Calculated properties

[r2SCAN meta-GGA] Ca2MgMnSe4 (P2/m): distance to the next valence band of its spin = 0.00 eV